Within WC, the (100) surface plane of CdHg₂S₃ [Imm2] (d_slab = 8.3 Å) (remark: doubtful: it includes the strain energy of another functional's geometry) is found to have a surface energy of 0.35 J/m².

The (001) surface of Nb3WMo8 [Immm] (14.2 Å film) was studied in HSE (remark: doubtful: it includes the strain energy of another functional's geometry), where its surface energy equals 3.78 J/m².

Within GGA-PBEsol, the (112̄0) surface plane of CuCrS₂ [R3m] (d_slab = 5.2 Å) is found to have a surface energy of 0.78 J/m².

Within DFT-LDA, the (112̄0) surface plane of ordered Mg₀.₄Cd₀.₆S₀.₂Te₀.₈ [R3m] (d_slab = 8.9 Å) (remark: doubtful: it includes the strain energy of another functional's geometry) is found to have a surface energy of 0.35 J/m².